Simulation summary

HSE06 predicts that a substitutional germanium impurity at the antimony site in SrMn2Sb2 (P-3m1) (1 out of 12) (remark: doubtful) has a total magnetic moment per cell of 0.000 μ_B and a maximum atom-resolved spin moment of 4.400 μ_B.
r2SCAN predicts that a substitutional nitrogen impurity at the oxygen site (site 1 of 4) in Rb2Se2O7 (C2/c) (1 out of 28) has a total magnetic moment per cell of 1 μ_B and a maximum atom-resolved spin moment of 0.694 μ_B.
r2SCAN+D3(BJ)-ATM predicts that a substitutional silicon impurity at the nitrogen site in La5NO2S4 (P-1) (1 out of 4) has a total magnetic moment per cell of 1 μ_B and a maximum atom-resolved spin moment of 0.388 μ_B.
r2SCAN gives a substitutional sulfur impurity at the fluorine site (3-fold site) in Na2ThF6 (P321) (1 out of 18) a total magnetic moment per cell of 1 μ_B and a maximum atom-resolved spin moment of 0.729 μ_B.
r2SCAN+D4 predicts that a substitutional copper impurity at the calcium site in cubic calcium difluoride (1 out of 16) has a total magnetic moment per cell of 1 μ_B and a maximum atom-resolved spin moment of 0.785 μ_B.
PBEsol predicts that a neutral indium vacancy defect (site 2 of 3) in In3AlN4 (Pmn21) (32-atom host supercell) (remark: doubtful: the moment doesn't fit the electron count, so bands are partly filled on this k-mesh) has a total magnetic moment per cell of 2.879 μ_B and a maximum atom-resolved spin moment of 0.561 μ_B.
PBEsol gives a neutral Co interstitial in NbCoGe (F-43m) (48-atom cell) (remark: doubtful: the moment doesn't fit the electron count, so bands are partly filled on this k-mesh) a total magnetic moment per cell of 1.998 μ_B and a maximum atom-resolved spin moment of 1.238 μ_B.
vdW-DF-cx gives a neutral arsenic vacancy defect (site 2 of 7) in In7AlPAs7 (Pmm2) (32-atom host supercell) (remark: doubtful) a total magnetic moment per cell of 0.021 μ_B and a maximum atom-resolved spin moment of 0.003 μ_B.
LDA gives a neutral fluorine vacancy defect in rubidium hexafluorobismuthate (R-3) (24-atom host supercell) a total magnetic moment per cell of 1 μ_B and a maximum atom-resolved spin moment of 0.348 μ_B.
LDA gives a substitutional arsenic impurity at the selenium site in LiH2SeI (Pmma) (1 out of 8) a total magnetic moment per cell of 1 μ_B and a maximum atom-resolved spin moment of 0.304 μ_B.
Hartree-Fock gives a substitutional cadmium impurity at the aluminum site (site 4 of 4) in Al7N2As5 (Cm) (1 out of 14) (remark: doubtful) a total magnetic moment per cell of 0.000 μ_B and a maximum atom-resolved spin moment of 0.000 μ_B.
optB88-vdW predicts that a neutral tellurium antisite on the cadmium site (next to 2 Se and 2 Te) in Cd4ZnSeTe4 (I-4m2) (30-atom host supercell) (remark: doubtful: the moment doesn't fit the electron count, so bands are partly filled on this k-mesh) has a total magnetic moment per cell of 1.552 μ_B and a maximum atom-resolved spin moment of 0.421 μ_B.
HSE06 gives a substitutional selenium impurity at the antimony site (site 2 of 2) in B6P3AsSb2 (Cm) (1 out of 12) (remark: doubtful) a total magnetic moment per cell of 0.500 μ_B and a maximum atom-resolved spin moment of 0.130 μ_B.
PBEsol gives a substitutional iron impurity at the platinum site in a sheet of platinum disulphide (doped with 25% iron) a total magnetic moment per cell of 2 μ_B and a maximum atom-resolved spin moment of 1.771 μ_B.
r2SCAN predicts that Sc substituting for Mo (site 2 of 4) in Mo4SSeTe6 (P1) (1 in 16) has a total magnetic moment per cell of 1 μ_B and a maximum atom-resolved spin moment of 0.328 μ_B.
HSE03 predicts that a neutral copper antisite on the nickel site (next to 2 Cu and 10 Ni) in Ni8Cu3 (C2/m) (33-atom host supercell) has a total magnetic moment per cell of 18.5 μ_B and a maximum atom-resolved spin moment of 0.967 μ_B.
PBEsol predicts that a substitutional aluminum impurity at the rhodium site in CuRhF6 (R-3) (1 out of 4) has a total magnetic moment per cell of 8 μ_B and a maximum atom-resolved spin moment of 0.843 μ_B.
PBEsol+D3(BJ) gives a neutral hydrogen vacancy defect (site 1 of 2) in Cs5H4Br (C2/m) (30-atom host supercell) a total magnetic moment per cell of 1 μ_B and a maximum atom-resolved spin moment of 0.150 μ_B.
LDA gives a substitutional antimony impurity at the tin site in Co4Ga3Sn (R-3m) (1 out of 4) (remark: doubtful) a total magnetic moment per cell of 6.302 μ_B.
r2SCAN+D3(BJ)-ATM gives a substitutional fluorine impurity at the oxygen site (next to 3 Lu) in La2LuScO6 (P-6m2) (1 out of 24) a total magnetic moment per cell of 1 μ_B and a maximum atom-resolved spin moment of 0.051 μ_B.
HSEsol gives a neutral arsenic vacancy defect (next to 2 Ga and 2 In) in In2Ga3AlAs6 (P2) (24-atom host supercell) (remark: doubtful) a total magnetic moment per cell of 0.000 μ_B and a maximum atom-resolved spin moment of 0.000 μ_B.
r2SCAN+D3(BJ) gives a substitutional gold impurity at the tungsten site in tetragonal calcium wolframate (1 out of 8) a total magnetic moment per cell of 3 μ_B and a maximum atom-resolved spin moment of 0.627 μ_B.
r2SCAN predicts that a substitutional niobium impurity at the tungsten site in double perovskite Ca2MnWO6 (1 out of 4) (remark: not the ground state) has a total magnetic moment per cell of 19 μ_B and a maximum atom-resolved spin moment of 4.200 μ_B.
r2SCAN predicts that a substitutional silicon impurity at the phosphorus site in Al4N3P (Pm) (1 out of 4) has a total magnetic moment per cell of 1 μ_B and a maximum atom-resolved spin moment of 0.070 μ_B.
PBEsol gives a neutral nitrogen vacancy defect (site 6 of 8) in ScInAl6N8 (P3m1) (64-atom host supercell) (remark: doubtful) a total magnetic moment per cell of 0.364 μ_B and a maximum atom-resolved spin moment of 0.018 μ_B.
PBEsol gives a substitutional gallium impurity at the tin site in Sn2TiO4 (P42/mbc) (1 out of 8) a total magnetic moment per cell of 1 μ_B and a maximum atom-resolved spin moment of 0.132 μ_B.
r2SCAN gives a substitutional indium impurity at the niobium site in monoclinic wolframite scandium orthoniobate (1 out of 4) a total magnetic moment per cell of 2 μ_B and a maximum atom-resolved spin moment of 0.715 μ_B.
PBEsol gives Hg substituting for Al in Sr2AlNbO6 (Fm-3m) (1 in 4) (remark: doubtful) a total magnetic moment per cell of 1 μ_B and a maximum atom-resolved spin moment of 0.265 μ_B.
DD-r2SCANH predicts that O substituting for F in LaInF6 (Fm-3m) (1 in 24) has a total magnetic moment per cell of 1 μ_B and a maximum atom-resolved spin moment of 1.002 μ_B.
PBEsol gives a substitutional oxygen impurity at the nitrogen site (site 7 of 7) in Ga3AlB3N7 (R3m) (doped with 14.3% oxygen) a total magnetic moment per cell of 0.951 μ_B and a maximum atom-resolved spin moment of 0.107 μ_B.
PBEsol gives a substitutional bismuth impurity at the germanium site (5-fold site) in Fe2Ge3 (P-4c2) (1 out of 24) (remark: doubtful: the moment doesn't fit the electron count, so bands are partly filled on this k-mesh) a total magnetic moment per cell of 0.824 μ_B and a maximum atom-resolved spin moment of 0.167 μ_B.
HSE12 predicts that a substitutional manganese impurity at the copper site in Mg4AuCu (I422) (1 out of 4) (remark: doubtful) has a total magnetic moment per cell of 4.046 μ_B.